Calculated properties

At the r²SCAN+rVV10 level, the band of the symmetric Si-C stretch of CH3 bonded to Si (one mode per cell) on amorphous SiO2 with 4.1 Si-CH3 per nm² (1.5 nm² supercell) (remark: one small patch, and a learned potential made the glass; less sure, as it couples to atoms that were held) shows a weight of the assigned motion in the band of 70 %. At the DD-PBE0 on HSE06 geometries level, a complex of a titanium substitutional on aluminum and a lithium substitutional on aluminum in Al1 N1 (charge 0, spin 1/2, about Cs symmetry, nucleus: Al with 4 N at 1.87 to 1.91 Å, 1.89 Å from the atom with the most spin, mean of 2 alike) (remark: the isotropic part lacks core polarization) shows a ²⁷Al Fermi contact coupling A_iso of -26.8 MHz and a ²⁷Al anisotropic hyperfine constant b (A∥ = a + 2b) of 1.00 MHz. According to HSE06 ΔSCF on r²SCAN geometries, a Zn atom (neighbours O at 1.93, 2.00 and 2.11 Å; H at 1.59 Å; nearest metal Zn at 2.68 Å; 1.59 Å from the defect) at interstitial H (charge -1; as H on metal; nearest metals Zn at 1.6 Å, Zn at 1.9 Å, In at 2.2 Å, Zn at 3.0 Å and In at 3.4 Å) in amorphous In-Zn oxide (In:Zn = 1:2) (remark: not checked against measurements; a learned potential made the glass; usually not the lowest form at this charge; without the cell's charged background, about 0.2 eV higher per unit of positive charge) has a ΔBE(Zn 2p) relative to the Zn mean in the defect-free film of 0.41 eV. At the DD-r²SCAN level, a rhodium substitutional on tin in rutile SnO2 (energetically preferred configuration in each charge state) (remark: the supercell may bias an open shell's anisotropy; not checked against measurements) shows a P_min (q = +1, EF at VBM), lowest principal value of the elastic dipole tensor Pij (P > 0 for expansion) of -10.4 eV, an elastic dipole P_mid (intermediate eigenvalue, positive for outward expansion of the crystal), charge +1, EF = VBM of -7.3 eV and an elastic dipole tensor, max. principal value (q = +1, EF at VBM, > 0 for expansion) of -6.4 eV. According to RPBE//rev-vdW-DF2, the SiH3CH3* → SiH2CH3* + H* step on a CoSi(100) slab with Co/Si termination and 2.6 acac per nm² already adsorbed (1.56 nm² cell, acac: acetylacetonate) (remark: the reactant is unbound in this method, so this means little; the top lies below the separated reactants or products) has an energy barrier for the surface reaction from the adsorbed initial state of 0.24 eV. At the DFT-r2SCAN level, an O atom (bonded to 1 In and 3 Zn; 2.91 Å from the defect) at interstitial H (charge -1; as a hydroxyl; nearest metals Zn at 2.5 Å, Zn at 2.8 Å, In at 2.8 Å, In at 2.8 Å and Zn at 2.8 Å) in amorphous In-Ga-Zn oxide (In:Ga:Zn = 5:1:3) (remark: not checked against measurements; a learned potential made the glass; it may ionize in a larger cell; metals trap two of the electrons, and in HSE06 such forms are almost never as stable as charge +1; includes a lasting rearrangement of the glass; without the cell's charged background, about 0.2 eV higher per unit of positive charge; with the core hole its sign may differ) shows an O 1s binding energy shift in the initial-state approximation, relative to the O mean in the pristine film of -0.15 eV and a change in the atom's initial-state O 1s binding energy on introducing the defect of -0.12 eV. According to DFT-HSE06, a complex of a zirconium substitutional on aluminum and a magnesium substitutional on aluminum in sapphire (Al2O3) (charge -1, spin 1/2, about C1 symmetry, nucleus: Al with 6 O at 1.84 to 2.01 Å, 3.52 Å from the atom with the most spin) (remark: the isotropic part lacks core polarization) has a ²⁷Al principal hyperfine constant Aii (smallest in magnitude) of 22.5 MHz, an intermediate-magnitude principal value of the ²⁷Al hyperfine tensor of 22.8 MHz and a largest-magnitude principal value of the ²⁷Al hyperfine tensor of 26.7 MHz. At the DFT-r2SCAN level, Al substituting for Si at the Σ3 (112)[1-10] symmetric tilt grain boundary in fluorite CoSi2 (substituting for Si 1.0 Å from the boundary plane, one solute atom per 1.04 nm²) (remark: not checked against measurements) shows a segregation energy relative to a substitutional site in bulk CoSi2 (negative = favorable segregation) of -0.23 eV. At the PBEsol on HSE06 geometries level, a complex of a lutetium substitutional on hafnium and a carbon substitutional on oxygen in baddeleyite-type HfO2 (charge +2, spin 1/2, on the O site with 3 Hf at a mean 2.08 Å, about C1 symmetry, nucleus: Hf with 6 O at 2.03 to 2.28 Å and 1 C at 2.50 Å, 2.5 Å from the atom with the most spin) shows a spin-up minus spin-down electron count in the atom's Voronoi cell of 0.056 electrons. At the rev-vdW-DF2//r²SCAN+rVV10 level, the etch step (*Si)SiCl3 + Cl(g) → *Si• + SiCl4(g) (Cl• breaking the last Si-Si back bond; once the site has reacted with 2 HCl) on Si(100)-(2×1):H with one H on each dimer atom (surface unit cell of 1.18 nm²) (remark: not checked against measurements; without the halogen atom's spin-orbit coupling) shows an E_ads before reaction (negative = bound) of -0.44 eV. According to HSE06 on r²SCAN geometries, cleavage along the (100) plane of cubic N1 Sc1 in Fm-3m (both surfaces Sc–N terminated, initial interplanar distance 2.25 Å at the cleavage plane) (remark: not checked against measurements) has a relaxed work of separation W_sep in the 1×1 surface cell (both surfaces combined) of 2.61 J/m2. According to RPBE//rev-vdW-DF2, the SiHCl3* → SiHCl2* + Cl* elementary reaction on Si-terminated IrSi ((011) facet, axes b < a < c) with an Ir precoverage of 19.1 per nm² (1.57 nm² surface supercell) (remark: the surface itself rearranges; the saddle is mainly another motion than the bond's breaking) has an ETS − E(gas-phase reactant) of 0.72 eV. At the r²SCAN+rVV10 level, a shorted FeCAP made of (001)-oriented Pca21 Hf0.5Zr0.5O2 and (111)-oriented, titanium-terminated TiN electrodes (8 cation planes (ordered alloy), rock-salt TiN under strain to fit the film, abrupt single-domain interfaces, polarization taken relative to cubic fluorite, top interface missing 1/2 O per outermost cation, polarized toward the top interface) (remark: the same calculation in HSE06 missed its lab check; the film became distorted at an interface) shows an n-type SBH (polarization away from the interface) of 0.98 eV and an electron barrier height for polarization directed toward the interface of 0.45 eV. At the r²SCAN-D4//ωB97X-D3(BJ) level, the reactant adduct in the vapor-phase protolysis step Al(CH3)2Cl + CH3SH → Al(CH3S)(CH3)Cl + CH4 (multiplicity = 1) (remark: not checked against measurements) shows a H(298 K) − ΣH(free reactants, 298 K) of -73.1 kJ/mol. According to RPBE on rescaled r²SCAN geometries, a free-standing 0.56 nm diameter [110] nanowire of PtAl2 in Fm-3m (6 atoms per repeat, as Al4Pt2) (remark: not checked against measurements; partly reconstructed from the ideal cut) has an energy per atom relative to the bulk crystal at 0 K of 1.115 eV atom⁻¹ and a surface excess energy based on nominal area at 0 K of 1.42 J/m2. At the LC-ωPBE-D3(BJ)/SMD//B3LYP-D4 level, the aqueous cleavage of the Ge-Si bond of GeH(SiH3)(OH)-SiH3 (a cluster model of SiGe) by HF2⁻ with NH4⁺ (3 further explicit waters, etchant at 1 mol/L, its parts already together, an alternative to the lowest path found, direct path with no adduct) (remark: this method missed its lab check; ωB97M-V's barriers for Ge and SiGe are far above those from measured etch rates) shows a ΔG‡(25 °C, largest rise from reactants or any earlier minimum) of 165.0 kJ/mol. At the binary-encounter-Bethe (BEB) theory on G0W0 levels//ωB97X-D3(BJ) level, gaseous TiCpH (name: (cyclopentadienyl)hydridotitanium) (remark: not checked against measurements) shows a total electron-impact ionization cross section Q_ion(8 eV) of 0.137 Å², a total electron-impact ionization cross section Q_ion(10 eV) of 0.754 Å², a total electron-impact ionization cross section Q_ion(12 eV) of 2.02 Å², a total electron-impact ionization cross section Q_ion(15 eV) of 3.99 Å², a total electron-impact ionization cross section Q_ion(20 eV) of 7.46 Å² and a total electron-impact ionization cross section Q_ion(30 eV) of 12.3 Å². At the DD-PBE0 on HSE06 geometries level, a complex of the hydrogen interstitial and a boron substitutional on magnesium in Mg1 O1 (charge +1, spin 1/2, about Cs symmetry, nucleus: O with 1 B at 1.47 Å and 4 Mg at 2.12 to 2.24 Å, 1.47 Å from the atom with the most spin) (remark: this charge is never the stable one) shows an isotropic ¹⁷O HFCC of -18.0 MHz, a ¹⁷O dipolar hyperfine coupling T (A∥ = a_iso + 2T) of -5.35 MHz, an oxygen-17 quadrupole coupling constant (QCC) of -4.44 MHz and a spin-up minus spin-down electron count in the atom's Voronoi cell of 0.029 electrons. At the LC-ωPBE-D3(BJ)/SMD//B3LYP-D4 level, the aqueous cleavage of the Ge-Ge bond of Ge(GeH3)3-GeH3 (a cluster model of germanium) by F⁻ with NH4⁺ (3 further explicit waters, etchant at 1 mol/L, its parts already together, direct path with no adduct) (remark: this method missed its lab check; the change with temperature is unreliable; ωB97M-V's barriers for Ge and SiGe are far above those from measured etch rates) shows a log10 of the Eyring rate constant per bond (s⁻¹) at 80 °C and 1 M preassociated etchant of -15.5. At the RPBE//rev-vdW-DF2 level, Cl atom transfer from adsorbed AlH2Cl to the Al-terminated NiAl(100) surface, leaving AlH2* (remark: this method puts whole depositions too far uphill) shows a reaction energy relative to isolated adsorbed species, without coadsorbate interactions of -0.10 eV. At the r²SCAN with semicore states level, an In atom (bonded to 5 O at 2.09 to 2.32 Å) in a-InZnO (In:Zn = 1:1) (quenched structure 5, no defects) (remark: such values missed their lab check, which had only other elements; a learned potential made the glass) shows a ¹¹⁵In C_Q of -222 MHz. According to DFT-r2SCAN, an O atom (bonded to 2 Ga and 1 Zn; 3.36 Å from the defect) at interstitial H (charge +1; as a hydroxyl; nearest metals Zn at 2.3 Å, Ga at 2.3 Å, Zn at 2.4 Å, Ga at 2.6 Å and Ga at 2.6 Å) in a-GaZnO (Ga:Zn = 1:1) (remark: not checked against measurements; a learned potential made the glass; without the cell's charged background, about 0.2 eV higher per unit of positive charge; with the core hole its sign may differ) has an O 1s binding energy shift in the initial-state approximation, relative to the O mean in the pristine film of -0.43 eV and a change in the atom's initial-state O 1s binding energy on introducing the defect of 0.10 eV. At the LAK with a full core hole on r²SCAN geometries level, an O atom (neighbours Ga at 1.81 Å (which has 4 O), Zn at 1.93 Å (4 O), Zn at 1.95 Å (4 O)) in low-density non-crystalline InGaZnO4 (mass density 5.24 g/cm³) (no defects, quench #5, broadening = 1 eV, energy calibrated to expt. ZnO peak) (remark: not checked against measurements; a learned potential made the glass) shows an O K-edge absorption cross section at the 1st of 3 peaks of 0.80 Mb, a σ_peak (O K-edge, 2nd of 3 peaks) of 0.91 Mb and an absolute height of the 3rd of 3 oxygen K-edge absorption peaks of 0.88 Mb. According to HISS, an O vacancy near the interface of La-doped HfO2/SiO2 on Si(001) (1.0 Å into the amorphous HfO2 from interface 2, the first interface of SiO2 with HfO2, total charge +1, reaction: H in the O vacancy → the vacancy + H on a nearby anion) (remark: one path at one site in one model; an end point may not be fully relaxed; may include a change elsewhere in the stack; not checked against measurements) has an ETS − EFS of 0.73 eV.